Simulation summary

At the ωB97M-V//ωB97X-D3(BJ) level, gaseous SeMe(NiPr2) (name: (diisopropylamido)(methyl)selenium) (remark: the ion is at best metastable) shows an energy change of the cation on relaxation from the neutral geometry of -0.82 eV. According to RPBE on rescaled r2SCAN geometries, I trapped at a vacancy of Ta in TaN (P-6m2) (I next to 6 N and 8 Ta) (remark: not checked against measurements; the small cell strains the interstitial, raising its energy) has an E_b of interstitial I to the vacancy (no ZPE, E_b > 0 for attraction) of 9.78 eV and a vacancy trap binding energy for the iodine interstitial (attraction positive, r2SCAN ZPVE included) of 9.81 eV.